Calculated properties

an O vacancy with added N near the interface of amorphous SiO2 on β-Ga2O3(-201), 1.0 Å into the β-Ga2O3 from interface 1 / TASK (remark: one site in one model; a metastable level in HSE06; the same calculation in HSE06 missed its lab check) / transition level above valence band of β-Ga2O3 (0/-1) 0.94 eV